DFT results

We ran r2SCAN+rVV10 on one He atom in trigonally bonded (sp²) a-BN (at rest in the deepest energy well of a single cell, centered 2.9 Å from the closest atom of the undisturbed matrix, with a closest contact of 2.90 Å between He and B) (remark: the glass is a bond-switching model) and found that its highest harmonic normal-mode frequency of the gas species with the glass network fixed is 170 cm⁻¹, its 2nd largest harmonic wavenumber of the guest species with the host immobilized is 130 cm⁻¹ and its 3rd highest harmonic frequency of the guest (host atoms fixed) is 80 cm⁻¹.
When the metathesis reaction MoO2Br2 + SiH2I2 → MoO2BrI + SiH2BrI in the gas phase is calculated with ωB97X-D3(BJ), the entropy of the singlet transition state relative to the separated reactants at 298 K and 1 bar is -184.0 J/(mol K) and the ΔZPVE from the separated reactants to the singlet TS is 2.5 kJ/mol.
We ran CCSD(T)//ωB97X-D3(BJ) on the RuOCl + Cl⁺ + 2e⁻ channel in the electron ionization of gas-phase RuOCl2 (remark: not checked against measurements; some of this molecule's thresholds have a large triples correction; a ground state's spin is unsure; spin-contaminated) and found that its thermodynamic threshold (T = 0 K) is 16.51 eV.
When a Zn atom (neighbours O at 1.90, 1.94 and 2.23 Å; H at 1.60 Å; nearest metal Zn at 2.84 Å; 1.6 Å from the defect) at interstitial H (charge -1; as H on metal; nearest metals Zn at 1.6 Å, Zn at 2.0 Å, Zn at 2.6 Å, Ga at 3.1 Å and Ga at 3.2 Å) in a-InGaZnO4 at a low density of 5.53 g/cm³ is calculated with LAK on r2SCAN geometries (remark: such values missed their lab check; a learned potential made the glass; usually not the lowest form at this charge), the ⁶⁷Zn quadrupole coupling constant (C_Q) is 38.0 MHz and the electric-field-gradient (EFG) asymmetry η is 0.44.
When the gas-phase dissociative ionization e⁻ + PH2(OEt) → PH(OEt)⁺ + H + 2 e⁻ is calculated with PBE0-D3(BJ)//ωB97X-D3(BJ) (remark: not checked against measurements), the thermodynamic threshold (T = 0 K) is 10.97 eV.
When CH3CH2CH2(ads) → CH3CH2CH(ads) + H(ads) on the Ir(111) surface is calculated with RPBE//rev-vdW-DF2 (remark: not checked against measurements), the reaction energy with each species adsorbed separately is -0.13 eV.
We ran RPBE//r2SCAN+rVV10 on the etch reaction CuCl2(s) + pyridine(g) → CuCl2(py)(g) (py = pyridine) of bulk CuCl2 [C2/m] (remark: only r2SCAN+rVV10 has a lab check's verdict) and found that its overall reaction energy, normalized per atom removed is -0.36 eV.
When initially clean Si(100)-p(2×2) with buckled dimers after adsorption of 3.4 Br atoms per nm² (surface area of 1.18 nm² per cell) is calculated with HSE06//r2SCAN+rVV10 (remark: r2SCAN+rVV10 missed its lab check on level shifts), the vacuum-referenced valence-band maximum (VBM) of the slab is -5.86 eV and the LUMO level of the slab relative to vacuum is -4.79 eV.
When intact adsorbed TiF4 on clean (111) surface of rhodium (1.01 nm⁻² coverage) is calculated with r2SCAN on r2SCAN+rVV10 geometries, the work function after adsorption is 5.79 eV.
We ran optB88-vdW//rev-vdW-DF2 on the MoOBr4 adsorbate on Mo(110) (remark: the same calculation in rev-vdW-DF2 missed its lab check on binding energies; some starts fell apart, so it may be short-lived) and found that its ΔG_ads (harmonic approximation, 200 °C, 10 Pa) is -5.06 eV, its ΔG_ads (harmonic approximation, 300 °C, 10 Pa) is -4.78 eV and its ΔG_ads (harmonic approximation, 400 °C, 10 Pa) is -4.50 eV.
When the reaction Mo(CO)6 → MoC6O6(NH2)* (in which the surface's Si-N bond parts, with what it took from the surface in brackets) at a full inhibitor layer of butanoic acid (bound by nPrCOOH + NH2* → C4H7O2* + NH3; 4.3 per nm²), less one molecule per cell, on non-crystalline Si3N4 with 4.3 surface NH2 and 4.3 surface NH per square nanometer (1.16 nm² slab cell, gas phase at 10 Pa) is calculated with transition-state theory on optB88-vdW//r2SCAN+rVV10 (remark: not checked against measurements; its edge-sharing tetrahedra may be unusually reactive; one patch of a glass that a learned potential made; the slab has a lower form; with estimated vibrations), the lg(r_net / s⁻¹) per site, competing pathways excluded, T = 150 °C is -13.6, the lg(r_net / s⁻¹) per site, competing pathways excluded, T = 250 °C is -11.1 and the lg(r_net / s⁻¹) per site, competing pathways excluded, T = 350 °C is -10.2.
When a Cl atom (in ClMoO2; bonded to Mo) of the adsorbed product of the step O-H* + MoO2Cl2 → O-MoO2Cl* + HCl on hydroxylated monoclinic HfO2(-111), with 2.3 terminal OH and 2.3 bridging OH per nm² (coverage 0.76 per nm²) is calculated with PBEsol ΔSCF on r2SCAN+rVV10 geometries (remark: its lab check passed, but had no case like this; the product may have lower forms), the EB(Cl 2p3/2) (adsorbate-free surface E_vac = 0, calibrated to one experimental line) is 204.39 eV.
We ran HSE06-D3(BJ)//r2SCAN+rVV10 on the reaction Cl* + H* → HCl(g) (recombinative desorption) at neighbouring atoms of two dimers in one row (Si-Cl and Si-H) on otherwise pristine Si(001)-2×1 surface except for one As atom located just underneath the site (A = 2.36 nm² per surface cell) (remark: not checked against measurements; its electronic state is in doubt) and found that its energy change of reaction, final state = separated products is 2.89 eV.
When the reaction O-H* + HfCp(NMe2)3 → O-Hf(C5H5)(NMe2)2* + HNMe2 (HfCp(NMe2)3 = (cyclopentadienyl)tris(dimethylamido)hafnium) at a full inhibitor layer of acetic acid (bound by AcOH + OH* → C2H3O2* + H2O; 3.4 per nm²), less one molecule per cell, on amorphous SiO2 with 4.1 OH per nm² (1.45 nm² cell) is calculated with r2SCAN+rVV10 (remark: not checked against measurements; one patch of a glass that a learned potential made; the slab has a lower form), the final-state energy with products adsorbed, relative to reactants at infinite separation is -1.64 eV and the ΔEr for non-interacting reactants going to non-interacting products is -1.20 eV.
When tetragonal (P42/nmc) ZrO2 with Ti on 18.8% of the cation sites (stress-free, one quasi-random Zr26Ti6O64 cell) is calculated with HSE06 on r2SCAN+rVV10 geometries (remark: not checked against measurements; the tetragonal cell is distorted, and is tetragonal only on average), the highest occupied energy level vs. that of the polar Pca2_1 polymorph, aligned on the anions is -0.08 eV and the CBM relative to the polar Pca21 phase's CBM, anion-aligned is 0.16 eV.
When the etch step (*Si)2GeF2 + HF(g) + H2O(g) → (*Si)GeF3 + *SiH + H2O(g) (HF breaking the Ge-Si back bond, with H2O as the proton's relay; once the site has reacted with 1 HF) on Si0.5Ge0.5(100)-(2×1) slab with every dimer atom bonded to a single H (starting geometry around one Ge atom: Ge-F bonds of 1.74 and 1.76 Å, Ge-Si bonds of 2.39 and 2.39 Å, in a cell of 1.22 nm²) is calculated with HSE06-D3(BJ)//r2SCAN+rVV10 (remark: not checked against measurements; a better way to the gas may need less; one random arrangement of the alloy), the desorption energy of the product molecule is 0.37 eV.